* zinc selenide (ZnSe), point defect Ni_Zn, spin-polarized, total moment 2 μB at charge state 0 and 1 μB at charge state -1: DFT-r2SCAN (remark: such values missed their lab check) relaxation energy (charge 0, from the geometry of charge -1) 0.20 eV, Huang Rhys factor (charge 0, from the geometry of charge -1) 12, effective phonon energy (charge 0, along the 0/-1 configuration coordinate) 14 meV, relaxation energy (charge -1, from the geometry of charge 0) 0.19 eV, Huang Rhys factor (charge -1, from the geometry of charge 0) 11, effective phonon energy (charge -1, along the 0/-1 configuration coordinate) 14 meV
* hexagonal La2O3 [P-3m1, #164], point defect Zn_La, spin-polarized, total moment 0 μB at charge state -1 and 1 μB at charge state -2: DFT-HSE06 (remark: one charge is never the lowest (negative U); from an extrapolated curve; such values missed their lab check) relaxation energy (charge -2, from the geometry of charge -1) 1.33 eV
* alpha-Al2O3, point defect P_O, spin-polarized, total moment 1 μB at charge state 0 and 0 μB at charge state -1: DD-r2SCAN (remark: such values missed their lab check) relaxation energy (charge 0, from the geometry of charge -1) 1.23 eV, Huang Rhys factor (charge 0, from the geometry of charge -1) 16, effective phonon energy (charge 0, along the 0/-1 configuration coordinate) 66 meV, relaxation energy (charge -1, from the geometry of charge 0) 1.25 eV, Huang Rhys factor (charge -1, from the geometry of charge 0) 16, effective phonon energy (charge -1, along the 0/-1 configuration coordinate) 67 meV
* beta-Si3N4, point defect O_i, total spin moment of 1 μB in the +1 charge state and 0 μB in the 0 charge state, with a metastable structure in the 0 charge state: DD-r2SCAN (remark: such values missed their lab check) relaxation energy (charge +1, from the geometry of charge 0) 1.03 eV, Huang Rhys factor (charge +1, from the geometry of charge 0) 14, effective phonon energy (charge +1, along the +1/0 configuration coordinate) 64 meV, relaxation energy (charge 0, from the geometry of charge +1) 1.19 eV, Huang Rhys factor (charge 0, from the geometry of charge +1) 16, effective phonon energy (charge 0, along the +1/0 configuration coordinate) 70 meV
* bixbyite In2O3 [Ia-3], Cr on In's site, on the In site with 6 O neighbours at a mean 2.19 Å, net spin 2 μB at charge +1 and 3 μB at charge 0, in a metastable form at charge 0: DFT-r2SCAN (remark: from an extrapolated curve; such values missed their lab check) relaxation energy (charge 0, from the geometry of charge +1) 0.85 eV, Huang Rhys factor (charge 0, from the geometry of charge +1) 18
* Si, In_Si-V_Si pair, spin-polarized, total moment 2 μB at charge state -1 and 1 μB at charge state -2: HISS (remark: it has rearranged away from the named sites; the spin is unsure; such values missed their lab check) relaxation energy (charge -1, from the geometry of charge -2) 0.05 eV, Huang Rhys factor (charge -1, from the geometry of charge -2) 5.3, effective phonon energy (charge -1, along the -1/-2 configuration coordinate) 9 meV, relaxation energy (charge -2, from the geometry of charge -1) 0.08 eV, Huang Rhys factor (charge -2, from the geometry of charge -1) 6.5, effective phonon energy (charge -2, along the -1/-2 configuration coordinate) 12 meV
* monoclinic HfO2, point defect Te_O, O site with Hf coordination number 4 and average bond distance 2.20 Å, supercell moment 0 μB for charge +6, 1 μB for charge +5: HISS (remark: it has rearranged away from the named sites; one charge is never the lowest (negative U); an unsure charge correction; such values missed their lab check) relaxation energy (charge +6, from the geometry of charge +5) 1.98 eV, relaxation energy (charge +5, from the geometry of charge +6) 2.49 eV
* beta-Ga2O3, point defect V_O, O site type: 3 × Ga at mean 1.91 Å, spin polarization 0 μB at q = +2 and 1 μB at q = +1, metastable minimum used for q = +2: DFT-HSE06 (remark: one charge is never the lowest (negative U); from an extrapolated curve; such values missed their lab check) relaxation energy (charge +1, from the geometry of charge +2) 2.29 eV